DFT-HSE06 run on AgCu7(110) [P4/mmm, no. 123], film thickness 7.4 Å (remark: doubtful) finished: electronic DOS in a window of about ±0.2 eV centered on the Fermi energy = 0.326 states/eV per atom
DFT-r2SCAN run on Hf2NiCu3Al2(11-20) [P3m1, no. 156], film thickness 10.4 Å finished: electronic DOS in a window of about ±0.2 eV centered on the Fermi energy = 0.537 states/eV per atom
DFT-HSE06 run on CaAg2In(110) [Fm-3m, no. 225], film thickness 7.3 Å (remark: doubtful) finished: electronic DOS in a window of about ±0.2 eV centered on the Fermi energy = 0.370 states/eV per atom
TM run on LaScTiIr2(100) [I-4m2, no. 119], film thickness 8.5 Å finished: electronic DOS in a window of about ±0.2 eV centered on the Fermi energy = 0.973 states/eV per atom
DFT-r2SCAN run on InAlAsSb(100) [Pmmn, no. 59], film thickness 17.5 Å (remark: doubtful) finished: electronic DOS in a window of about ±0.2 eV centered on the Fermi energy = 0.337 states/eV per atom
DFT-HSE06 run on NiSnSb [Pmn21, no. 31] finished: electronic DOS in a window of about ±0.2 eV centered on the Fermi energy = 0.242 states/eV per atom
DFT-r2SCAN run on Y2RhZn6(11-20) [P-3m1, no. 164], film thickness 8.4 Å finished: electronic DOS in a window of about ±0.2 eV centered on the Fermi energy = 0.584 states/eV per atom
DFT-HSE06 run on V2W(10-10) [P-3m1, no. 164], film thickness 14.7 Å finished: electronic DOS in a window of about ±0.2 eV centered on the Fermi energy = 0.874 states/eV per atom
DFT-r2SCAN run on CaRhBi(010) [Pnma, no. 62], film thickness 4.7 Å finished: electronic DOS in a window of about ±0.2 eV centered on the Fermi energy = 0.483 states/eV per atom
DFT-PBEsol run on AgCu6 [Immm], (110) surface, 6.3 Å film finished: electronic DOS in a window of about ±0.2 eV centered on the Fermi energy = 0.339 states/eV per atom
DFT-r2SCAN run on Zr2Ta2WC5(100) [C2/m, no. 12], film thickness 9.2 Å finished: electronic DOS in a window of about ±0.2 eV centered on the Fermi energy = 0.256 states/eV per atom
DFT-PBEsol run on Fe2Al, slab cut parallel to the (0001) plane, around 10 Å thick, {111} surface in the parent cubic setting, substitutional Cr on the outermost Fe sites finished: electronic DOS in a window of about ±0.2 eV centered on the Fermi energy = 0.741 states/eV per atom, spin polarisation in the vicinity of the Fermi level = 16.59 %, largest local spin magnetic moment μ_spin = 3.305 μB
DFT-r2SCAN run on SrRu2Ge2(100) [I4/mmm, no. 139], film thickness 6.4 Å finished: electronic DOS in a window of about ±0.2 eV centered on the Fermi energy = 0.605 states/eV per atom
HSEsol run on Ir5Rh4 [I4/mmm], (001) surface, 7.6 Å film finished: electronic DOS in a window of about ±0.2 eV centered on the Fermi energy = 1.251 states/eV per atom
r2SCAN+rVV10 run on Ti5WCo4 [P4/mmm, no. 123] finished: electronic DOS in a window of about ±0.2 eV centered on the Fermi energy = 0.966 states/eV per atom
DFT-PBEsol run on Rh3Sn [P63/mmc] finished: electronic DOS in a window of about ±0.2 eV centered on the Fermi energy = 0.827 states/eV per atom
DFT-PBEsol run on Ti2Mo3 [R-3m], (11-20) surface, 13.2 Å film finished: electronic DOS in a window of about ±0.2 eV centered on the Fermi energy = 1.018 states/eV per atom
DFT-PBEsol run on Nb5Mo(010) [Cmmm, no. 65], film thickness 13.7 Å finished: electronic DOS in a window of about ±0.2 eV centered on the Fermi energy = 1.152 states/eV per atom
HSEsol run on TiNi3Al4(100) [I4/mmm, no. 139], film thickness 3.9 Å finished: electronic DOS in a window of about ±0.2 eV centered on the Fermi energy = 0.363 states/eV per atom, spin polarisation in the vicinity of the Fermi level = 13.76 %, largest local spin magnetic moment μ_spin = 1.179 μB
DFT-PBEsol run on Ca2Ir2InSn3(010) [Cm, no. 8], film thickness 8.7 Å finished: electronic DOS in a window of about ±0.2 eV centered on the Fermi energy = 0.554 states/eV per atom
r2SCAN-L run on Hf5Zn(110) [P4/mmm, no. 123], film thickness 8.9 Å finished: electronic DOS in a window of about ±0.2 eV centered on the Fermi energy = 1.316 states/eV per atom
DFT-PBEsol run on Ru3Co(10-10) [P63/mmc, no. 194], film thickness 9.1 Å finished: electronic DOS in a window of about ±0.2 eV centered on the Fermi energy = 1.460 states/eV per atom, spin polarisation in the vicinity of the Fermi level = 0.08 %, largest local spin magnetic moment μ_spin = 0.927 μB
DFT (LDA) run on TiNiAg(110) [I4mm, no. 107], film thickness 13.4 Å finished: electronic DOS in a window of about ±0.2 eV centered on the Fermi energy = 0.650 states/eV per atom
DFT-r2SCAN run on TaRh2Al(110) [P4/mmm, no. 123], film thickness 8.1 Å finished: electronic DOS in a window of about ±0.2 eV centered on the Fermi energy = 0.725 states/eV per atom